First-principles data

Rh2Sb (Pnma), element: Sb; r2SCAN, harmonic; 1D u<sub>rms</sub>(Sb) at 298 K (r2SCAN): 0.074 Å